Simulation summary

BaSr5Nb36O96 (C2) by HSE → calculated band-gap energy (incl. SOC) 3.37 eV
Ag16Al15SbTe8Se24 (P1) by HSEsol → calculated band-gap energy (incl. SOC) 1.78 eV, density 5.25 g/cm³
ordered In0.875Al0.125As (F-43m) by HSE → calculated band-gap energy (incl. SOC) 0.50 eV, density 5.36 g/cm³, signed distance to the hull of all other phases (positive above) 9 meV atom⁻¹
Ga7Al24AsN32 (Cm) by r2SCANh → calculated band-gap energy (incl. SOC) 2.57 eV, density 4.03 g/cm³, signed distance to the hull of all other phases (positive above) 62 meV atom⁻¹
Sr7CdAl12O24Se2 (R3m) by HSE → calculated band-gap energy (incl. SOC) 3.80 eV, density 3.33 g/cm³, signed distance to the hull of all other phases (positive above) 17 meV atom⁻¹
LuIn8Ga16Al7O48 (C2) by r2SCANh → calculated band-gap energy (incl. SOC) 3.61 eV, density 5.91 g/cm³, signed distance to the hull of all other phases (positive above) 48 meV atom⁻¹
LaSc15In16O48 (R3) by r2SCANh → calculated band-gap energy (incl. SOC) 4.54 eV, density 5.79 g/cm³, signed distance to the hull of all other phases (positive above) 51 meV atom⁻¹
YSc15Ge16O56 (R-3m) by HSE → calculated band-gap energy (incl. SOC) 5.60 eV
Y12Sn5S28 (P1) by HSE → calculated band-gap energy (incl. SOC) 2.47 eV
LiAg3Ta12O32 (P222) by HSE → calculated band-gap energy (incl. SOC) 3.73 eV, density 9.46 g/cm³, signed distance to the hull of all other phases (positive above) 30 meV atom⁻¹
Na24LaEr7Br48 (P-1) by HSE (remark: 4f levels left out) → calculated band-gap energy (incl. SOC) 5.35 eV
Bi3Ta12SbO36 (Cm) by r2SCANh → calculated band-gap energy (incl. SOC) 3.92 eV, density 8.48 g/cm³, signed distance to the hull of all other phases (positive above) 23 meV atom⁻¹
ScCd8Al7Sb8Te8 (P1) by HSEsol → calculated band-gap energy (incl. SOC) 1.76 eV, density 5.16 g/cm³, signed distance to the hull of all other phases (positive above) 50 meV atom⁻¹
HfSn15O32 (Fmmm) by r2SCANh → calculated band-gap energy (incl. SOC) 3.00 eV, density 7.13 g/cm³, signed distance to the hull of all other phases (positive above) 7 meV atom⁻¹
In8Al23BP32 (P-42m) by r2SCANh → calculated band-gap energy (incl. SOC) 2.40 eV, density 3.10 g/cm³, signed distance to the hull of all other phases (positive above) 38 meV atom⁻¹
Bi8GeSi7O28 (Cm) by r2SCANh → calculated band-gap energy (incl. SOC) 2.93 eV, density 6.49 g/cm³, signed distance to the hull of all other phases (positive above) 61 meV atom⁻¹
Ta3Nb8SbO28F4 (Cmmm) by HSE → calculated band-gap energy (incl. SOC) 3.37 eV, density 6.11 g/cm³, signed distance to the hull of all other phases (positive above) 19 meV atom⁻¹
GeSi29N40 (Pm) by HSE → calculated band-gap energy (incl. SOC) 5.71 eV
Zn7In8Al8SnO32 (Fmm2) by r2SCANh → calculated band-gap energy (incl. SOC) 1.70 eV, density 5.68 g/cm³, signed distance to the hull of all other phases (positive above) 130 meV atom⁻¹
LaSc15Mo8O48 (Fmm2) by r2SCANh → calculated band-gap energy (incl. SOC) 2.90 eV, density 4.59 g/cm³, signed distance to the hull of all other phases (positive above) 82 meV atom⁻¹
PbZn16Ge8Si7N32 (P1) by r2SCANh → calculated band-gap energy (incl. SOC) 3.34 eV, density 5.86 g/cm³, signed distance to the hull of all other phases (positive above) 46 meV atom⁻¹
Ba15CaTi24O64 (Cm) by HSE → calculated band-gap energy (incl. SOC) 4.32 eV
Na24Er7BiBr48 (P-1) by HSE (remark: 4f levels left out) → calculated band-gap energy (incl. SOC) 3.60 eV
Pr12Si5Se28 (P1) by HSE (remark: 4f levels left out) → calculated band-gap energy (incl. SOC) 1.55 eV